First-principles data

* CoN₄H₁₀S₂O₈ (P1̄): r2SCAN+U+rVV10 ρ_calc 2.51 g cm⁻³